Computed values

Within vdW-DF2, W(NtBu)2(NMe2)2 adsorbed on bare NiSi(010), in the setting Pnma, whose b is the shortest axis (coverage 0.44 per nm², intact) (remark: partly dissociated, with a bond stretched by over 18%; the thin slab distorts; the surface is metastable, as it has a lower form) is found to have a shortest bond from adsorbate W to surface Ni of 2.59 Å.

WCl5 adsorbed on a bare NiAl(110) slab (coverage 1.08 per nm², intact) was studied in vdW-DF2, where its shortest bond from adsorbate W to surface Ni equals 2.52 Å.